r²SCAN gives FeCo$_{3}$ (Fm$\bar{3}$m, cubic) a 1D u$_{rms}$(Fe) at 0 K of 0.039 angstrom and a 1D u$_{rms}$(Co) at 0 K of 0.039 angstrom.
r²SCAN+rVV10 predicts that Mo$_{2}$TeSe$_{3}$ (P3m1, trigonal) has a 1D u$_{rms}$(Mo) at 0 K of 0.032 angstrom, a 1D u$_{rms}$(Te) at 0 K of 0.033 angstrom and a 1D u$_{rms}$(Se) at 0 K of 0.037 angstrom.
r²SCAN predicts that Sr2InGaO5 (Cmc21) has a 1D u$_{rms}$(Sr) at 0 K of 0.039 angstrom, a 1D u$_{rms}$(In) at 0 K of 0.033 angstrom, a 1D u$_{rms}$(Ga) at 0 K of 0.037 angstrom and a 1D u$_{rms}$(O) at 0 K of 0.057 angstrom.
r²SCAN predicts that Y$_{2}$O$_{2}$(CO$_{3}$) (Cmcm, orthorhombic) has a 1D u$_{rms}$(Y) at 0 K of 0.035 angstrom, a 1D u$_{rms}$(C) at 0 K of 0.050 angstrom and a 1D u$_{rms}$(O) at 0 K of 0.058 angstrom.